Simulation summary

| Formula | System | Method | Remark | Result |
|---|---|---|---|---|
| V_N near the Si₃N₄/Al₀.₂₅Ga₀.₇₅N interface on the polar faces of Al₀.₂₅Ga₀.₇₅N | 2.3 Å into amorphous Si₃N₄ from interface 2 (N face, (0001̄), of Al₀.₂₅Ga₀.₇₅N), site bonded to 3 Si | r2SCAN meta-GGA | one site in one model; one charge is only metastable; the glass itself may hold the carrier; the defect moves or rebonds away from this site; not converged with the cell's size; the same calculation in HSE06 missed its lab check | transition level above valence band of Al0.25Ga0.75N (-2/-3) 3.56 eV |
| interstitial H near the interface of Al2O3 on Al0.25Ga0.75N(0001) | 2.4 Å into the amorphous Al2O3 from interface 1, the Ga face, (0001), of Al0.25Ga0.75N against Al2O3, bonded to 1 O at charge +1, bonded to 3 Al at charge -1 | r2SCAN meta-GGA | one site in one model; one charge is only metastable; its depth differs with its charge; the same calculation in HSE06 missed its lab check | transition level above valence band of Al0.25Ga0.75N (+1/0) 3.95 eV |